{"compound": "ordered Hf0.5Zr0.5Bi2", "space_group": "No. 10", "method": "r²SCAN+rVV10", "exfoliation energy [meV/Å²]": 25.2, "exfoliation energy [meV/atom]": 82, "layer states at Fermi level [per eV per atom]": 0.37, "layer work function [eV]": 4.40, "layer thickness between outermost nuclei [Å]": 4.98}
{"compound": "Rb2CdSe2O6", "space_group": "No. 166", "system": "chlorine-for-oxygen substitution", "method": "r²SCAN with HSE06 band edges", "emission width at 300 K (electron capture at charge +1) [eV]": 0.75}